DFT results

regular Si–O bond near the interface between amorphous SiO<sub>2</sub> and amorphous HfO<sub>2</sub> on top of it, 1.3 Å into the amorphous SiO2 from interface 1, total charge 0, reaction: among the atoms of Si-O + NH3, a step that breaks Hf-O, Hf-O, Si-O, Si-N and N-H and forms Si-N and O-H by HSE (remark: one path at one site in one model; a more direct path may be much lower; may include a change elsewhere in the stack; not checked against measurements) => apparent activation energy relative to the separated neutral site and gas-phase NH<sub>3</sub> 1.90 eV
O vacancy near the interface of SiO<sub>2</sub> on 4H-SiC, polar (0001)/(000-1) faces, 3.1 Å into the amorphous SiO2 from interface 1, the Si face, (0001), of 4H-SiC against SiO2, total charge 0, reaction: Si-Si + NH3 → Si-NH2 + H-Si by HSE (remark: one path at one site in one model; the bonds that change differ from those named; an end point may not be fully relaxed; not checked against measurements) => apparent activation energy relative to the separated neutral site and gas-phase NH<sub>3</sub> 1.98 eV